{"compound": "reaction Rh(C2H4)2(Cp)* → Rh(C2H4)2* + (Cp)* on Rh(211) precovered with 1.7 (Cp) per nm²", "system": "lateral cell area: 1.78 nm²", "method": "RPBE//rev-vdW-DF2", "remark": "the saddle has no imaginary mode on a rigid slab; the search may have missed a lower arrangement of the layer; the saddle is mainly another motion than the bond's breaking; the top lies below the separated reactants or products", "apparent activation energy relative to the gas-phase reactant [eV]": 0.71}
{"compound": "amorphous indium gallium zinc oxide with an atomic ratio of In:Ga:Zn = 1:3:2", "system": "O atom (bonded to 1 In, 1 Ga and 2 Zn; 3.69 Å from the defect) at an O vacancy (charge 0; the missing O was bonded to 3 Ga; nearest metals Ga at 1.6 Å, Ga at 2.5 Å, Zn at 2.6 Å, Ga at 2.6 Å and Ga at 3.3 Å)", "method": "DFT (r2SCAN)", "remark": "such values missed their lab check; a learned potential made the glass", "¹⁷O quadrupole coupling C_Q (eQV_zz/h) [MHz]": 3.73, "EFG asymmetry parameter η": 0.08}
{"compound": "gaseous TaH2F2", "system": "name: difluorodihydridotantalum", "method": "binary-encounter-Bethe (BEB) theory on G0W0 levels//ωB97X-D3(BJ)", "remark": "not checked against measurements", "⟨σ_ion v⟩ for Maxwellian electrons at kT_e = 2 eV [m³/s]": 2.7e-16, "⟨σ_ion v⟩ for Maxwellian electrons at kT_e = 3 eV [m³/s]": 1.8e-15, "⟨σ_ion v⟩ for Maxwellian electrons at kT_e = 5 eV [m³/s]": 1.1e-14, "⟨σ_ion v⟩ for Maxwellian electrons at kT_e = 10 eV [m³/s]": 5.4e-14}
{"compound": "Cl_O in a-InGaZnO4", "method": "DD-PBE0", "remark": "a learned potential made the glass; not checked against measurements; some of its traps are shallow in r2SCAN, and may ionise in a larger cell", "site-to-site variation (standard deviation) of the +1/-1 defect level [eV]": 0.47}
{"compound": "clean (111) surface of iridium", "system": "N atom (in C2H6N; bonded to 2 C, and to 2 Ir of the surface) of the adsorbed product of the step Ti(NMe2)3* → Ti(NMe2)2* + NMe2* (earlier: Ti(NMe2)4 dissociates at its bond to NMe2), adsorbed at a surface density of 0.98 × 10¹⁴ per cm²", "method": "RPBE ΔSCF on r²SCAN+rVV10 geometries", "remark": "not checked against measurements; the product may have lower forms", "N 1s BE shift vs. N bonded to 2 C and Ti in Ti(NMe2)4(g) (adsorbate-free surface WF added) [eV]": 1.34}
{"compound": "a-Ga2O3", "system": "O atom (neighbours Ga at 1.83 Å (which has 4 O), Ga at 1.92 Å (4 O), Ga at 1.98 Å (5 O); 1.82 Å from the defect) at an O vacancy (charge +2; the missing O was bonded to 3 Ga; nearest metals Ga at 2.0 Å, Ga at 2.2 Å, Ga at 2.6 Å, Ga at 3.1 Å and Ga at 3.4 Å), broadened by 1 eV, energy scale aligned to the experimental peak of ZnO", "method": "r²SCAN with half a core hole", "remark": "not checked against measurements; a learned potential made the glass", "peak absorption cross section at the oxygen K edge (1st peak out of 3) [Mb]": 1.09, "σ_peak (O K-edge, 2nd of 3 peaks) [Mb]": 1.03, "photoabsorption cross-section σ at the 3rd of 3 O K-edge peaks [Mb]": 0.50}
{"compound": "near-interface N vacancy in Si3N4/GaN(1-100)", "system": "1.6 Å from the interface 2 plane, in GaN, coordinated to 4 Ga", "method": "TASK", "remark": "one site in one model; a metastable level in HSE06; the same calculation in HSE06 missed its lab check", "Et − Ev (+2/+1), GaN [eV]": 0.17}
{"compound": "0.5 ML O(3-fold hollow)/Mo(110)-(2×1)", "system": "N atom (in C9H24N3Zr; bonded to 2 C and Zr, and to 2 Mo of the surface) of reacted Zr(NEtMe)4 (split into C9H24N3Zr (on Mo and O) and C3H8N (on Mo)), adsorbed at a surface density of 0.55 × 10¹⁴ per cm²", "method": "r²SCAN+rVV10", "remark": "other products may be lower", "N–C bond length [Å]": 1.48, "N–Zr bond length [Å]": 2.38, "distance from N to the nearest surface Mo atom [Å]": 2.42, "d_max(N–Mo) to the surface [Å]": 2.47, "z − z(top heavy atom of the adsorbate-free surface) [Å]": 1.0}
{"compound": "SiO2 on diamond(111)", "system": "Si atom (bonded to 4 O at 1.60 to 1.61 Å; 1.3 Å into the amorphous SiO2 from the interface) in a stack", "method": "HSE06 ΔSCF", "remark": "atoms' shifts narrowly missed their lab check; one small model of the interface; the frozen core made Si's shifts 12% too large in test molecules", "ΔBE(Si 2p) vs. the amorphous SiO2 interior mean [eV]": -1.64}
{"compound": "WSi2(112) surface reaction WOF4* → WOF3* + F* (tetragonal structure, Si-terminated slab, 14.5 at./nm² of preadsorbed Si)", "system": "lateral cell area: 1.24 nm²", "method": "harmonic transition-state theory on optB88-vdW//rev-vdW-DF2", "remark": "the same calculation in rev-vdW-DF2 missed its lab check on clean surfaces' barriers; the search may have missed a lower arrangement of the layer; may be too fast, as any rise to the separated fragments isn't counted", "log10 of the reactive uptake coefficient per gas-surface collision at T = 300 °C": -0.2}
{"compound": "Si(111) carrying a monolayer of CH3, one on every top Si", "system": "one impact of a neutral 25 eV Ar atom, 0° incidence (along the normal), aimed 0.1 Å from the top Si atom, passing an H 2.3 Å above the top at 0.96 Å and another H 2.3 Å above the top at 0.99 Å, slab temperature 0 K", "method": "r²SCAN+rVV10 on r²SCAN geometries", "remark": "not checked against measurements; a longer run might end differently; one trajectory, not a mean", "total-energy difference, final state (relaxed slab, departed species at rest) minus initial state (undisturbed slab, free projectile) [eV]": 6.14}
{"compound": "a free-standing (111) film of 5 cation layers cut from cubic P-43m ZrO2", "system": "at -4.5% biaxial strain, bare, held to its symmetry", "method": "r²SCAN+rVV10", "remark": "this method missed its lab check; keeps its phase only while its symmetry is held", "(d_1,2 − d_bulk)/d_bulk for cation planes numbered from the +P face [%]": -2.6, "(d_2,3 − d_bulk)/d_bulk for cation planes numbered from the +P face [%]": -0.4, "(d_3,4 − d_bulk)/d_bulk for cation planes numbered from the +P face [%]": -0.4, "(d_4,5 − d_bulk)/d_bulk for cation planes numbered from the +P face [%]": -0.5}